DFT results

compound  symmetry  method  remark  result
Fm-3m MgO(100) covered by P63/mmc Nb2AlC(0001)  -  r2SCAN+rVV10 with HSE06 band edges  this method failed a lab check: a barrier's change between two metals on one substrate  ΦBn 2.68 eV; ΦBp 4.01 eV
AlV3O9  C2/c  DFT-r2SCAN  -  net magnetic moment μ 0.0 μB per atom
Fm-3m NaF(100)/Pm-3m KZnF3(100) interface  -  r2SCAN+rVV10 with HSE06 band edges  -  VBO (NaF − KZnF3) -0.957 eV; CBO (NaF − KZnF3) 1.50 eV
Pm-3m BaSnO3(100)/C2/m Ga2O3(100)  -  r2SCAN+rVV10  -  interfacial work of separation 2.17 J/m2; minimum interfacial distance 1.97 Å; interfacial dipole shift -0.692 eV
F-43m ZnS(110)/R-3m NaHoS2(10-14) interface  -  r2SCAN+rVV10 with HSE06 band edges  4f levels left out  VBO (ZnS − NaHoS2) 0.398 eV; CBO (ZnS − NaHoS2) 0.692 eV
Hf3N  R-3m  DFT-r2SCAN  -  cell volume per atom 17 A^3/atom
Fm-3m KF(100) covered by Pm-3m LuPd(100)  -  r2SCAN+rVV10 with HSE06 band edges  this method failed a lab check: a barrier's change between two metals on one substrate  ΦBn 0.642 eV; ΦBp 7.76 eV
P-3m1 MgCl2(0001)/P-4m2 InGaP2(100) [zincblende (110)] interface  -  r2SCAN+rVV10 with HSE06 band edges  -  VBO (MgCl2 − InGaP2) -3.66 eV; CBO (MgCl2 − InGaP2) 1.56 eV